Relaxed structures from a DFT study of the ligand transfer F* + B(CH3)3 → CH3* + BF(CH3)2, which hands CH3 to a top Al atom (originally bonded to 6 F) on α-AlF3(01-12) at its sixfold site

They can include metastable forms and reference structures, such as a clean host or a free molecule. Learned potentials proposed many of the starting structures, and made any amorphous part.

A slab (Al48BC3F144H9), relaxed in r2SCAN+rVV10 with the first 56 atoms held:
205
Lattice="13.872 0 0 0.5614 13.8607 0 0 0 27.5" pbc="T T F"
F 6.68 0.451 6
F 13.616 0.451 6.001
F 3.353 3.916 6
F 10.285 3.914 6.001
F 6.958 7.379 6.001
F 13.898 7.383 6
F 3.633 10.847 6
F 10.57 10.849 6
F 1.965 0.369 7.363
F 8.901 0.369 7.363
F 3.991 1.794 7.396
F 10.927 1.794 7.397
F 5.574 3.834 7.363
F 12.509 3.834 7.362
F 0.663 5.26 7.395
F 7.6 5.259 7.396
F 2.246 7.3 7.363
F 9.181 7.299 7.362
F 4.272 8.725 7.396
F 11.207 8.725 7.395
F 5.854 10.765 7.363
F 12.791 10.765 7.363
F 0.944 12.19 7.396
F 7.88 12.19 7.396
Al 0.153 0.141 7.579
Al 7.089 0.141 7.579
Al 3.762 3.606 7.579
Al 10.697 3.606 7.58
Al 0.434 7.072 7.579
Al 7.37 7.071 7.579
Al 4.042 10.536 7.579
Al 10.978 10.537 7.579
Al 3.605 0.18 7.966
Al 10.541 0.18 7.967
Al 0.277 3.646 7.966
Al 7.214 3.645 7.967
Al 3.886 7.111 7.966
Al 10.822 7.111 7.965
Al 0.559 10.576 7.966
Al 7.494 10.576 7.966
F 6.93 1.913 8.076
F 13.866 1.913 8.076
F 2.002 3.298 8.083
F 8.938 3.297 8.086
F 3.603 5.378 8.076
F 10.539 5.378 8.075
F 5.611 6.763 8.085
F 12.546 6.763 8.082
F 7.211 8.843 8.075
F 14.147 8.843 8.077
F 2.283 10.227 8.084
F 9.219 10.228 8.083
F 3.883 12.308 8.076
F 10.819 12.308 8.077
F 5.891 13.693 8.084
F 12.827 13.693 8.084
F 4.141 3.339 9.423
F 11.076 3.341 9.424
F 0.811 6.801 9.421
F 7.748 6.806 9.424
F 4.422 10.266 9.422
F 11.355 10.268 9.422
F 1.078 13.748 9.45
F 8.031 13.734 9.419
F 3.297 0.606 9.613
F 10.243 0.608 9.616
F 6.9 4.071 9.615
F 13.839 4.058 9.618
F 3.573 7.534 9.615
F 10.508 7.534 9.615
F 7.181 10.999 9.615
F 14.117 10.997 9.615
F 5.463 0.602 10.868
F 12.4 0.597 10.935
F 0.669 2.01 10.92
F 7.605 2.019 10.88
F 2.13 4.06 10.877
F 9.065 4.067 10.878
F 4.276 5.481 10.881
F 11.21 5.482 10.882
F 5.737 7.528 10.879
F 12.672 7.527 10.878
F 0.947 8.94 10.873
F 7.884 8.947 10.883
F 2.412 10.986 10.876
F 9.346 10.993 10.88
F 4.569 12.406 10.874
F 11.494 12.41 10.879
Al 7.21 0.278 11.135
Al 3.881 3.739 11.139
Al 10.817 3.742 11.141
Al 0.552 7.203 11.137
Al 7.489 7.208 11.141
Al 4.163 10.671 11.137
Al 11.099 10.672 11.138
Al 0.283 0.27 11.199
Al 3.752 0.276 11.344
Al 0.698 10.667 11.346
Al 10.679 0.28 11.351
Al 0.416 3.741 11.357
Al 7.352 3.747 11.351
Al 4.024 7.209 11.35
Al 10.959 7.21 11.351
Al 7.632 10.676 11.35
F 3.5 2.04 11.615
F 10.423 2.045 11.612
F 5.599 3.423 11.613
F 12.532 3.425 11.616
F 7.101 5.51 11.616
F 14.037 5.508 11.609
F 2.27 6.885 11.611
F 9.205 6.887 11.613
F 3.776 8.972 11.614
F 10.709 8.973 11.614
F 5.879 10.348 11.613
F 12.815 10.344 11.609
F 7.381 12.44 11.613
F 14.323 12.42 11.627
F 2.573 13.795 11.608
F 9.484 13.814 11.597
F 0.035 0.693 12.946
F 6.915 0.744 12.874
F 3.576 4.211 12.875
F 10.508 4.209 12.876
F 7.181 7.673 12.878
F 14.117 7.666 12.876
F 3.853 11.135 12.875
F 10.793 11.132 12.876
F 4.173 0.002 13.055
F 0.812 3.497 13.073
F 7.741 3.478 13.071
F 4.415 6.938 13.07
F 11.346 6.938 13.071
F 1.087 10.361 13.063
F 8.019 10.402 13.07
F 11.578 13.859 13.068
F 2.163 0.65 14.371
F 11.195 2.143 14.406
F 4.293 2.152 14.395
F 5.73 4.116 14.426
F 12.66 4.11 14.429
F 0.944 5.609 14.428
F 7.873 5.612 14.419
F 2.398 7.567 14.411
F 9.332 7.568 14.42
F 4.548 9.074 14.407
F 11.48 9.068 14.419
F 6.006 11.031 14.423
F 12.943 11.016 14.426
F 1.237 12.49 14.369
F 8.161 12.537 14.399
Al 7.312 0.414 14.525
F 9.051 0.637 14.469
Al 3.988 3.885 14.522
Al 10.92 3.878 14.524
Al 0.655 7.341 14.524
Al 7.589 7.349 14.528
Al 4.264 10.811 14.523
Al 11.196 10.805 14.525
Al 0.424 0.379 14.665
Al 3.9 0.408 14.881
Al 10.823 0.389 14.902
Al 0.557 3.857 14.911
Al 7.492 3.865 14.916
Al 4.161 7.33 14.91
Al 11.095 7.322 14.914
Al 0.841 10.779 14.886
Al 7.772 10.795 14.91
F 12.59 0.045 14.999
F 5.692 0.079 15.091
F 0.233 2.081 15.101
F 7.172 2.065 15.123
F 2.367 3.548 15.099
F 9.291 3.555 15.096
F 3.853 5.531 15.13
F 10.785 5.525 15.129
F 5.961 7.025 15.101
F 12.898 7.021 15.096
F 0.531 8.986 15.138
F 7.46 8.995 15.133
F 2.641 10.477 15.107
F 9.568 10.476 15.094
F 11.061 12.444 15.137
F 4.132 12.464 15.113
H 1.917 13.523 16.309
F 3.639 0.821 16.475
F 10.608 0.799 16.502
F 0.284 4.268 16.501
F 7.213 4.276 16.502
F 10.804 7.732 16.498
F 3.864 7.755 16.49
F 0.548 11.191 16.486
F 7.487 11.224 16.49
H 13.585 0.273 16.957
C 0.752 0.019 17.161
H 1.276 0.905 17.526
H 3.54 12.155 17.65
B 1.411 12.672 18.206
H 2.608 10.832 18.402
C 2.768 11.914 18.383
H 13.118 12.571 18.719
C 14.095 12.462 19.196
H 3.18 12.159 19.369
H 14.127 11.514 19.735
H 14.145 13.259 19.951

A slab (Al48BC3F144H9), relaxed in r2SCAN+rVV10 with the first 56 atoms held:
205
Lattice="13.872 0 0 0.5614 13.8607 0 0 0 27.5" pbc="T T F"
F 6.68 0.451 6
F 13.616 0.451 6.001
F 3.353 3.916 6
F 10.285 3.914 6.001
F 6.958 7.379 6.001
F 13.898 7.383 6
F 3.633 10.847 6
F 10.57 10.849 6
F 1.965 0.369 7.363
F 8.901 0.369 7.363
F 3.991 1.794 7.396
F 10.927 1.794 7.397
F 5.574 3.834 7.363
F 12.509 3.834 7.362
F 0.663 5.26 7.395
F 7.6 5.259 7.396
F 2.246 7.3 7.363
F 9.181 7.299 7.362
F 4.272 8.725 7.396
F 11.207 8.725 7.395
F 5.854 10.765 7.363
F 12.791 10.765 7.363
F 0.944 12.19 7.396
F 7.88 12.19 7.396
Al 0.153 0.141 7.579
Al 7.089 0.141 7.579
Al 3.762 3.606 7.579
Al 10.697 3.606 7.58
Al 0.434 7.072 7.579
Al 7.37 7.071 7.579
Al 4.042 10.536 7.579
Al 10.978 10.537 7.579
Al 3.605 0.18 7.966
Al 10.541 0.18 7.967
Al 0.277 3.646 7.966
Al 7.214 3.645 7.967
Al 3.886 7.111 7.966
Al 10.822 7.111 7.965
Al 0.559 10.576 7.966
Al 7.494 10.576 7.966
F 6.93 1.913 8.076
F 13.866 1.913 8.076
F 2.002 3.298 8.083
F 8.938 3.297 8.086
F 3.603 5.378 8.076
F 10.539 5.378 8.075
F 5.611 6.763 8.085
F 12.546 6.763 8.082
F 7.211 8.843 8.075
F 14.147 8.843 8.077
F 2.283 10.227 8.084
F 9.219 10.228 8.083
F 3.883 12.308 8.076
F 10.819 12.308 8.077
F 5.891 13.693 8.084
F 12.827 13.693 8.084
F 4.142 3.338 9.421
F 11.075 3.34 9.424
F 0.813 6.801 9.417
F 7.748 6.805 9.424
F 4.423 10.268 9.423
F 11.356 10.27 9.422
F 8.031 13.734 9.422
F 1.078 13.749 9.453
F 3.299 0.601 9.617
F 10.246 0.605 9.619
F 6.898 4.071 9.615
F 13.832 4.059 9.614
F 3.575 7.534 9.616
F 10.507 7.534 9.614
F 7.182 10.999 9.615
F 14.116 11 9.613
F 5.461 0.597 10.879
F 12.402 0.601 10.937
F 0.665 2.009 10.925
F 7.603 2.017 10.879
F 2.129 4.061 10.863
F 9.062 4.064 10.874
F 4.275 5.48 10.882
F 11.209 5.483 10.881
F 5.738 7.527 10.881
F 12.671 7.529 10.873
F 0.95 8.942 10.865
F 7.885 8.945 10.881
F 2.414 10.988 10.875
F 9.347 10.993 10.876
F 4.569 12.407 10.883
F 11.496 12.411 10.886
Al 7.211 0.276 11.137
Al 3.878 3.739 11.137
Al 10.814 3.743 11.14
Al 0.553 7.207 11.131
Al 7.49 7.206 11.14
Al 4.165 10.671 11.14
Al 11.1 10.672 11.139
Al 0.281 0.269 11.204
Al 0.414 3.745 11.343
Al 7.35 3.745 11.349
Al 10.959 7.211 11.35
Al 0.698 10.669 11.342
Al 3.749 0.276 11.354
Al 10.683 0.281 11.358
Al 4.024 7.209 11.351
Al 7.635 10.675 11.35
F 3.497 2.04 11.614
F 10.424 2.046 11.616
F 5.597 3.421 11.61
F 12.53 3.428 11.613
F 7.102 5.509 11.615
F 14.035 5.512 11.598
F 2.27 6.886 11.61
F 9.206 6.886 11.612
F 3.777 8.972 11.616
F 10.709 8.973 11.613
F 5.882 10.348 11.613
F 12.816 10.342 11.608
F 7.385 12.438 11.614
F 14.32 12.419 11.625
F 2.569 13.798 11.615
F 9.488 13.816 11.605
F 6.908 0.742 12.873
F 3.571 4.205 12.873
F 10.494 4.21 12.874
F 7.186 7.672 12.879
F 14.118 7.675 12.865
F 3.858 11.136 12.878
F 10.789 11.134 12.875
F 0.031 0.674 12.961
F 4.142 0.005 13.075
F 11.047 0.008 13.078
F 0.822 3.507 13.05
F 7.739 3.473 13.069
F 4.414 6.938 13.071
F 11.345 6.938 13.071
F 1.094 10.37 13.057
F 8.026 10.4 13.069
F 9.054 0.642 14.425
F 4.275 2.143 14.413
F 11.201 2.155 14.429
F 5.724 4.102 14.416
F 12.651 4.143 14.38
F 0.957 5.617 14.379
F 7.874 5.608 14.414
F 2.403 7.572 14.421
F 9.336 7.564 14.436
F 4.556 9.072 14.418
F 11.486 9.07 14.412
F 6.012 11.03 14.416
F 12.943 11.024 14.403
F 1.224 12.501 14.398
F 8.17 12.536 14.403
Al 7.316 0.413 14.521
F 2.146 0.637 14.462
Al 3.98 3.877 14.522
Al 10.915 3.889 14.52
Al 0.66 7.343 14.51
Al 7.593 7.345 14.528
Al 4.269 10.809 14.526
Al 11.201 10.808 14.523
Al 0.407 0.389 14.689
Al 3.9 0.395 14.919
Al 10.814 0.399 14.907
Al 0.546 3.883 14.868
Al 7.487 3.861 14.911
Al 4.166 7.325 14.913
Al 11.106 7.326 14.916
Al 0.839 10.772 14.879
Al 7.777 10.793 14.909
F 0.186 2.118 15.034
F 5.697 0.073 15.088
F 12.587 0.079 15.09
F 7.179 2.059 15.125
F 2.35 3.551 15.09
F 9.287 3.559 15.096
F 3.852 5.524 15.126
F 10.782 5.53 15.138
F 5.966 7.019 15.097
F 12.906 7.008 15.084
F 0.522 8.981 15.115
F 7.463 8.993 15.131
F 2.641 10.474 15.094
F 9.575 10.478 15.098
F 11.068 12.45 15.136
F 4.143 12.451 15.146
F 3.682 0.821 16.515
F 10.524 0.801 16.499
F 0.267 4.312 16.454
F 7.195 4.275 16.494
F 3.881 7.737 16.497
F 10.839 7.747 16.501
F 0.536 11.148 16.476
F 7.487 11.219 16.489
H 1.115 13.164 16.579
H 1.116 1.088 16.742
C 0.706 0.19 17.215
H 13.156 2.664 17.822
H 2.109 13.7 17.824
H 12.298 12.867 17.98
B 13.309 0.433 18.142
C 12.887 1.881 18.532
C 13.109 13.053 18.7
H 11.831 1.958 18.796
H 13.689 12.132 18.752
H 13.444 2.117 19.452
H 12.61 13.241 19.653

A slab (Al48CF143H3), relaxed in r2SCAN+rVV10 with the first 56 atoms held:
195
Lattice="13.872 0 0 0.5614 13.8607 0 0 0 27.5" pbc="T T F"
F 6.68 0.451 6
F 13.616 0.451 6.001
F 3.353 3.916 6
F 10.285 3.914 6.001
F 6.958 7.379 6.001
F 13.898 7.383 6
F 3.633 10.847 6
F 10.57 10.849 6
F 1.965 0.369 7.363
F 8.901 0.369 7.363
F 3.991 1.794 7.396
F 10.927 1.794 7.397
F 5.574 3.834 7.363
F 12.509 3.834 7.362
F 0.663 5.26 7.395
F 7.6 5.259 7.396
F 2.246 7.3 7.363
F 9.181 7.299 7.362
F 4.272 8.725 7.396
F 11.207 8.725 7.395
F 5.854 10.765 7.363
F 12.791 10.765 7.363
F 0.944 12.19 7.396
F 7.88 12.19 7.396
Al 0.153 0.141 7.579
Al 7.089 0.141 7.579
Al 3.762 3.606 7.579
Al 10.697 3.606 7.58
Al 0.434 7.072 7.579
Al 7.37 7.071 7.579
Al 4.042 10.536 7.579
Al 10.978 10.537 7.579
Al 3.605 0.18 7.966
Al 10.541 0.18 7.967
Al 0.277 3.646 7.966
Al 7.214 3.645 7.967
Al 3.886 7.111 7.966
Al 10.822 7.111 7.965
Al 0.559 10.576 7.966
Al 7.494 10.576 7.966
F 6.93 1.913 8.076
F 13.866 1.913 8.076
F 2.002 3.298 8.083
F 8.938 3.297 8.086
F 3.603 5.378 8.076
F 10.539 5.378 8.075
F 5.611 6.763 8.085
F 12.546 6.763 8.082
F 7.211 8.843 8.075
F 14.147 8.843 8.077
F 2.283 10.227 8.084
F 9.219 10.228 8.083
F 3.883 12.308 8.076
F 10.819 12.308 8.077
F 5.891 13.693 8.084
F 12.827 13.693 8.084
F 4.14 3.339 9.424
F 11.077 3.34 9.422
F 0.812 6.803 9.423
F 7.748 6.804 9.424
F 4.421 10.269 9.423
F 11.357 10.271 9.424
F 1.092 13.734 9.423
F 8.029 13.734 9.422
F 3.294 0.603 9.616
F 10.238 0.594 9.623
F 6.899 4.07 9.615
F 13.839 4.069 9.615
F 3.575 7.533 9.616
F 10.511 7.534 9.615
F 7.182 10.998 9.615
F 14.12 10.998 9.616
F 5.458 0.596 10.877
F 12.395 0.595 10.89
F 0.669 2.015 10.88
F 7.604 2.016 10.88
F 2.131 4.062 10.878
F 9.065 4.063 10.875
F 4.277 5.479 10.883
F 11.213 5.481 10.878
F 5.739 7.527 10.88
F 12.675 7.526 10.88
F 0.95 8.943 10.88
F 7.885 8.944 10.881
F 2.413 10.99 10.878
F 9.347 10.991 10.878
F 4.559 12.409 10.884
F 11.496 12.41 10.895
Al 0.274 0.274 11.141
Al 7.212 0.276 11.139
Al 3.882 3.74 11.141
Al 10.818 3.74 11.137
Al 0.555 7.205 11.14
Al 7.491 7.206 11.141
Al 4.164 10.67 11.141
Al 11.1 10.672 11.141
Al 7.353 3.744 11.349
Al 3.746 0.278 11.352
Al 10.684 0.278 11.379
Al 0.417 3.743 11.35
Al 4.026 7.208 11.352
Al 10.962 7.208 11.351
Al 0.699 10.672 11.351
Al 7.634 10.674 11.35
F 3.496 2.041 11.615
F 10.429 2.046 11.615
F 5.599 3.42 11.612
F 12.536 3.421 11.611
F 7.103 5.508 11.615
F 14.041 5.506 11.615
F 2.272 6.884 11.611
F 9.208 6.885 11.612
F 3.777 8.971 11.616
F 10.713 8.971 11.613
F 5.88 10.349 11.611
F 12.818 10.347 11.611
F 7.383 12.437 11.613
F 14.324 12.434 11.615
F 2.554 13.814 11.61
F 9.485 13.817 11.615
F 6.9 0.744 12.874
F 13.849 0.741 12.874
F 3.577 4.203 12.879
F 10.509 4.214 12.871
F 7.185 7.67 12.879
F 14.121 7.667 12.878
F 3.859 11.134 12.879
F 10.79 11.129 12.876
F 4.136 0.006 13.072
F 11.059 0.018 13.097
F 0.813 3.473 13.068
F 7.74 3.475 13.069
F 4.417 6.934 13.07
F 11.351 6.935 13.071
F 1.096 10.39 13.066
F 8.018 10.394 13.068
F 2.126 0.63 14.426
F 4.267 2.14 14.416
F 11.213 2.155 14.423
F 5.727 4.096 14.429
F 12.67 4.11 14.4
F 0.943 5.606 14.425
F 7.87 5.607 14.418
F 2.401 7.56 14.413
F 9.337 7.557 14.421
F 4.546 9.068 14.411
F 11.489 9.066 14.413
F 6.009 11.018 14.434
F 12.952 11.016 14.401
F 1.24 12.528 14.39
F 8.147 12.53 14.39
Al 0.384 0.404 14.52
Al 7.31 0.408 14.519
F 9.047 0.618 14.451
Al 3.983 3.877 14.529
Al 10.927 3.884 14.515
Al 0.659 7.343 14.528
Al 7.593 7.345 14.529
Al 4.266 10.805 14.529
Al 11.208 10.803 14.521
Al 3.887 0.393 14.917
Al 0.554 3.856 14.91
Al 7.492 3.858 14.911
Al 4.163 7.324 14.913
Al 11.102 7.325 14.914
Al 0.84 10.791 14.904
Al 7.779 10.789 14.91
Al 10.82 0.409 15.02
F 5.686 0.085 15.099
F 12.647 0.064 15.101
F 0.25 2.055 15.12
F 7.182 2.058 15.124
F 2.355 3.554 15.102
F 9.295 3.56 15.087
F 3.858 5.524 15.13
F 10.799 5.524 15.132
F 5.964 7.022 15.1
F 12.903 7.02 15.099
F 0.536 8.989 15.134
F 7.469 8.989 15.138
F 2.64 10.481 15.101
F 9.575 10.472 15.084
F 11.083 12.43 15.148
F 4.141 12.453 15.131
F 3.603 0.811 16.499
F 0.246 4.258 16.493
F 7.22 4.262 16.5
F 3.868 7.742 16.493
F 10.811 7.744 16.495
F 0.542 11.225 16.481
F 7.512 11.226 16.492
C 10.545 0.899 16.884
H 9.653 1.511 17.054
H 11.388 1.478 17.278
H 10.454 0.031 17.543

A slab (Al48BC3F144H9), relaxed in r2SCAN+rVV10 with the first 56 atoms held:
205
Lattice="13.872 0 0 0.5614 13.8607 0 0 0 27.5" pbc="T T F"
F 6.68 0.451 6
F 13.616 0.451 6.001
F 3.353 3.916 6
F 10.285 3.914 6.001
F 6.958 7.379 6.001
F 13.898 7.383 6
F 3.633 10.847 6
F 10.57 10.849 6
F 1.965 0.369 7.363
F 8.901 0.369 7.363
F 3.991 1.794 7.396
F 10.927 1.794 7.397
F 5.574 3.834 7.363
F 12.509 3.834 7.362
F 0.663 5.26 7.395
F 7.6 5.259 7.396
F 2.246 7.3 7.363
F 9.181 7.299 7.362
F 4.272 8.725 7.396
F 11.207 8.725 7.395
F 5.854 10.765 7.363
F 12.791 10.765 7.363
F 0.944 12.19 7.396
F 7.88 12.19 7.396
Al 0.153 0.141 7.579
Al 7.089 0.141 7.579
Al 3.762 3.606 7.579
Al 10.697 3.606 7.58
Al 0.434 7.072 7.579
Al 7.37 7.071 7.579
Al 4.042 10.536 7.579
Al 10.978 10.537 7.579
Al 3.605 0.18 7.966
Al 10.541 0.18 7.967
Al 0.277 3.646 7.966
Al 7.214 3.645 7.967
Al 3.886 7.111 7.966
Al 10.822 7.111 7.965
Al 0.559 10.576 7.966
Al 7.494 10.576 7.966
F 6.93 1.913 8.076
F 13.866 1.913 8.076
F 2.002 3.298 8.083
F 8.938 3.297 8.086
F 3.603 5.378 8.076
F 10.539 5.378 8.075
F 5.611 6.763 8.085
F 12.546 6.763 8.082
F 7.211 8.843 8.075
F 14.147 8.843 8.077
F 2.283 10.227 8.084
F 9.219 10.228 8.083
F 3.883 12.308 8.076
F 10.819 12.308 8.077
F 5.891 13.693 8.084
F 12.827 13.693 8.084
F 4.14 3.341 9.424
F 11.077 3.343 9.422
F 0.81 6.797 9.422
F 7.75 6.806 9.423
F 4.427 10.261 9.416
F 11.357 10.268 9.422
F 8.033 13.732 9.416
F 1.073 13.753 9.46
F 3.295 0.606 9.613
F 10.254 0.603 9.623
F 6.896 4.075 9.613
F 13.843 4.055 9.621
F 3.572 7.533 9.615
F 10.509 7.539 9.614
F 7.183 10.999 9.615
F 14.106 11.002 9.607
F 5.461 0.598 10.856
F 0.669 2.011 10.938
F 7.603 2.022 10.873
F 2.13 4.062 10.882
F 9.062 4.071 10.873
F 4.274 5.48 10.884
F 11.21 5.488 10.873
F 5.738 7.528 10.877
F 12.674 7.53 10.884
F 0.945 8.935 10.853
F 7.885 8.947 10.88
F 2.412 10.977 10.864
F 9.35 10.996 10.884
F 4.57 12.403 10.866
F 11.496 12.411 10.886
F 12.402 0.599 10.953
Al 7.209 0.279 11.129
Al 3.879 3.737 11.142
Al 10.816 3.746 11.137
Al 0.553 7.201 11.138
Al 7.49 7.209 11.138
Al 4.167 10.67 11.127
Al 11.102 10.676 11.137
Al 0.281 0.269 11.222
Al 3.752 0.274 11.345
Al 7.351 3.748 11.346
Al 4.025 7.208 11.348
Al 10.959 7.213 11.349
Al 0.696 10.663 11.32
Al 7.635 10.678 11.349
Al 10.682 0.284 11.376
Al 0.416 3.74 11.365
F 3.501 2.039 11.615
F 10.42 2.055 11.614
F 5.598 3.425 11.612
F 12.53 3.433 11.619
F 7.101 5.512 11.615
F 14.038 5.511 11.615
F 2.271 6.889 11.615
F 9.206 6.89 11.614
F 3.779 8.972 11.612
F 10.709 8.976 11.614
F 5.882 10.347 11.612
F 12.818 10.338 11.607
F 7.382 12.439 11.612
F 14.325 12.407 11.624
F 2.576 13.788 11.608
F 9.48 13.818 11.597
F 6.893 0.75 12.861
F 3.576 4.207 12.88
F 10.502 4.237 12.867
F 7.18 7.676 12.877
F 14.123 7.68 12.884
F 3.848 11.135 12.861
F 10.818 11.138 12.88
F 0.042 0.68 12.97
F 1.076 10.304 13.035
F 11.016 0.007 13.088
F 0.818 3.508 13.082
F 7.734 3.481 13.068
F 4.418 6.938 13.069
F 11.349 6.939 13.071
F 8.034 10.396 13.065
F 4.74 13.859 13.052
F 1.225 12.445 14.245
F 2.171 0.625 14.365
F 9.035 0.636 14.412
F 4.281 2.149 14.41
F 11.206 2.173 14.396
F 5.723 4.113 14.438
F 12.666 4.133 14.408
F 7.865 5.615 14.417
F 2.403 7.59 14.402
F 9.332 7.566 14.428
F 4.566 9.074 14.399
F 11.483 9.075 14.387
F 6.023 11.03 14.392
F 8.161 12.534 14.394
Al 7.306 0.416 14.504
Al 3.979 3.881 14.529
Al 10.928 3.899 14.507
F 0.948 5.622 14.456
Al 0.665 7.353 14.531
Al 7.588 7.351 14.525
Al 4.288 10.809 14.497
Al 11.194 10.808 14.529
F 12.963 10.995 14.532
Al 0.436 0.339 14.709
Al 0.883 10.782 14.802
Al 3.887 0.4 14.892
Al 0.549 3.843 14.923
Al 7.49 3.864 14.908
Al 4.165 7.33 14.904
Al 11.1 7.336 14.906
Al 7.778 10.797 14.902
F 12.583 0.038 15.029
Al 10.809 0.426 14.98
F 5.691 0.08 15.082
F 0.244 2.07 15.113
F 7.177 2.064 15.121
F 2.361 3.56 15.12
F 9.294 3.581 15.08
F 3.849 5.537 15.127
F 10.799 5.542 15.138
F 5.961 7.027 15.106
F 12.907 7.058 15.102
F 7.46 8.996 15.131
F 2.654 10.468 15.073
F 9.568 10.464 15.097
F 4.149 12.444 15.106
F 0.561 9.018 15.181
F 11.058 12.429 15.154
F 1.38 13.676 16.406
F 3.649 0.793 16.491
F 0.239 4.271 16.503
F 7.224 4.267 16.5
F 3.857 7.769 16.48
F 10.829 7.781 16.487
F 7.478 11.225 16.481
F 0.703 11.333 16.463
C 10.454 0.95 16.829
H 9.66 1.701 16.901
H 11.333 1.388 17.314
H 3.3 11.969 17.362
H 10.142 0.122 17.473
B 1.153 12.588 17.469
H 12.85 13.017 17.655
C 2.522 12.183 18.095
C 13.735 12.909 18.283
H 2.412 11.311 18.744
H 2.899 13.004 18.71
H 13.859 13.846 18.833
H 13.534 12.128 19.019
